Task: estimate the r2SCAN result for orthorhombic Rh-Cu-Sn compound Rh2CuSn2 in Pmma, orthorhombic.
Answer: states at the Fermi level 0.44 per eV per atom

Task: estimate the r²SCAN+U result for triclinic Ta2Fe2LaSr3O12 in P1, triclinic.
Answer: gap slope with pressure -15.0 meV/GPa, calculated gap slope with log volume 2.41 eV, log moment slope with log volume 0.01 and hydrostatic bulk modulus 161 GPa